Calculated properties

GaF3(01-12) with one added GaF3 unit, added Ga atom (originally bonded to 6 F) carrying 1 NMe2 (the surface has 1 F fewer), 2.01 nm² cell by r2SCAN+rVV10 (remark: a state may be metastable) → Bader charge of the Ga atom 2.06 e, total Bader charge of the ligands -0.36 e, outward displacement of the Ga atom 0.03 Å, length of the Ga atom's shortest bond to the surface 1.95 Å, number of the Ga atom's remaining bonds to the surface 3